Calculated properties

Compound & Symmetry & Case & Functional & Electron affinity χ [eV] \\
\hline
C2Ge3 & Imm2 & (110) surface plane, 8.1 Å thick film & DFT (r2SCAN) & 4.60 \\